According to LAK with a full core hole on r²SCAN geometries, the O atom (of those within 4 Å) whose 1s level changes most at an O vacancy (charge +2) in amorphous indium gallium zinc oxide with an atomic ratio of In:Ga:Zn = 5:1:3 (remark: such values missed their lab check; a learned potential made the glass; some sites aren't minima in HSE06; some sites include a lasting rearrangement of the glass) has a shift of the centroid of the O K-edge absorption (relative to the same atom without the defect, mean over 27 sites) of 0.00 eV, a shift of the centroid of the O K-edge absorption (relative to the same atom without the defect, lowest of 27 sites) of -0.46 eV, a shift of the centroid of the O K-edge absorption (relative to the same atom without the defect, highest of 27 sites) of 0.59 eV, a scatter (1σ) of the shift of the centroid of the O K-edge absorption (over 27 sites) of 0.25 eV, a shift of the centroid of the O K-edge absorption (relative to the same atom without the defect, mean over the 6 sites where it's bonded to 2 In and 2 Zn) of 0.01 eV and a shift of the centroid of the O K-edge absorption (relative to the same atom without the defect, mean over the 5 sites where it's bonded to 3 In and 1 Zn) of -0.12 eV.
At the r²SCAN with a full core hole level, a hydroxyl's O at interstitial H (charge +1) in amorphous InGaZnO4 generated with a cooling rate of 270 K/ps (remark: such values missed their lab check; a learned potential made the glass; some sites include a lasting rearrangement of the glass) shows a shift of the centroid of the O K-edge absorption (relative to the same atom without the defect, mean over 36 sites) of 0.90 eV, a shift of the centroid of the O K-edge absorption (relative to the same atom without the defect, lowest of 36 sites) of 0.32 eV, a shift of the centroid of the O K-edge absorption (relative to the same atom without the defect, highest of 36 sites) of 1.53 eV, a scatter (1σ) of the shift of the centroid of the O K-edge absorption (over 36 sites) of 0.28 eV, a shift of the centroid of the O K-edge absorption (relative to the same atom without the defect, mean over the 7 sites where it's bonded to 2 In and 1 Zn) of 0.87 eV and a shift of the centroid of the O K-edge absorption (relative to the same atom without the defect, mean over the 4 sites where it's bonded to 1 In and 1 Ga) of 1.09 eV.
At the LAK with a full core hole on r²SCAN geometries level, the O atom (of those within 4 Å) whose 1s level changes most at an O vacancy (charge 0) in a-Ga-Zn-O (cation ratio Ga:Zn = 5:1) (remark: such values missed their lab check; a learned potential made the glass; some sites include a lasting rearrangement of the glass) shows a shift of the centroid of the O K-edge absorption (relative to the same atom without the defect, mean over the 7 sites where it's bonded to 3 Ga) of -0.06 eV and a shift of the centroid of the O K-edge absorption (relative to the same atom without the defect, mean over the 3 sites where it's bonded to 3 Ga and 1 Zn) of -0.09 eV.
At the LAK with a full core hole on r²SCAN geometries level, the O atom (of those within 4 Å) whose 1s level changes most at an O vacancy (charge +2) in a-Ga-Zn-O (cation ratio Ga:Zn = 1:2) (remark: such values missed their lab check; a learned potential made the glass; most sites include a lasting rearrangement of the glass) shows a shift of the centroid of the O K-edge absorption (relative to the same atom without the defect, mean over the 6 sites where it's bonded to 1 Ga and 2 Zn) of -0.11 eV and a shift of the centroid of the O K-edge absorption (relative to the same atom without the defect, mean over the 10 sites where it's bonded to 1 Ga and 3 Zn) of -0.16 eV.